1. Co5Ru (No. 65): DFT (r2SCAN) magnetic moment 1.73 Bohr magnetons per atom